Compound	Space group	Case	Theory	Remark	Result
VPb2I6 (vanadium lead iodide)	C2/m	-	HSE12s	-	largest atomic spin magnetic moment 2.848 Bohr magnetons
BeMn3O6	R3	-	LDA+U	-	largest atomic spin magnetic moment 4.576 Bohr magnetons
Fr2MoCuI6 (francium molybdenum copper iodide)	Fm-3m	P = 0.5 GPa	GGA-PBEsol	not the ground state	largest atomic spin magnetic moment 2.379 Bohr magnetons
CaRuO4 (calcium ruthenium oxide)	I41/a	ε_biax = +1% in the (001) plane	PBEsol+SOC	-	largest atomic spin magnetic moment 0.967 Bohr magnetons; highest atom-resolved orbital moment mL in absolute value 0.052 Bohr magnetons
RbCeS2 (rubidium cerium sulfide)	R-3m	+2.4% uniaxial deformation along [1-100], cell otherwise fixed	HSE06 hybrid DFT	-	largest atomic spin magnetic moment 0.985 Bohr magnetons; energy difference ΔE with respect to the unstrained lattice 3.827 meV per atom; uniaxial tensile stress (negative in compression) 1.875 GPa
LiPr2Se3H	Immm	-	HSE06 hybrid DFT	-	largest atomic spin magnetic moment 1.991 Bohr magnetons
Ba2IrZnO6 (barium iridium zinc oxide)	Fm-3m	-	HSE06 hybrid DFT	not the ground state	largest atomic spin magnetic moment 1.401 Bohr magnetons
Hf2ZrVN4 (hafnium zirconium vanadium nitride)	P4mm	-	HSE06 hybrid DFT	not the ground state; doubtful	largest atomic spin magnetic moment 2.087 Bohr magnetons
Rb2MnI4 (rubidium manganese iodide)	I4/mmm	ε_biax = -2.25% in the (001) plane	optB86b-vdW+U	-	largest atomic spin magnetic moment 4.573 Bohr magnetons
Rb2CrF5 (rubidium chromium fluoride)	P4/mmm	ε_biax = +3% in the (001) plane	PBEsol+U	-	largest atomic spin magnetic moment 2.925 Bohr magnetons
CaReF6 (calcium rhenium fluoride)	R-3	ε_biax = -2% in the (11-20) plane	HSE06 hybrid DFT	-	largest atomic spin magnetic moment 1.804 Bohr magnetons; energy difference ΔE with respect to the unstrained lattice 2.034 meV per atom; half-trace of the in-plane stress tensor (compression negative) -0.895 GPa
MnSiO3	R-3	-	PBEsol+U	-	largest atomic spin magnetic moment 4.599 Bohr magnetons
WVS2Se2	P-6m2	-	MS-PBEl	-	largest atomic spin magnetic moment 1.042 Bohr magnetons
Mn6Se4TeS	Cm	-	HSE06 hybrid DFT	-	largest atomic spin magnetic moment 4.628 Bohr magnetons
NiPtBr6 (nickel platinum bromide)	R-3	-	HSEsol	not the ground state	largest atomic spin magnetic moment 1.586 Bohr magnetons
Ba2OsBiO6 (barium osmium bismuth oxide)	R-3	P = 6 GPa	vdW-DF2	not the ground state	largest atomic spin magnetic moment 1.865 Bohr magnetons